Computed values

Calculations on Sb incorporated in Si(001) at ε = −2.5% under Br exposure with Δμ(Br) = −0.47 eV with r2SCAN yield a surface free energy γs of 0.844 J m-2, a chemical potential at which the surface clears of -1.02 eV, an average surface stress of 0.000221 N/m, a distance in μ from phase coexistence of 0.53 eV and a ΔE (segregation) of -1.85 eV. Calculations on Tl2CdCl4 in Fd-3m with r2SCAN+rVV10 yield a magnetic moment of 0.00 μ_B/atom.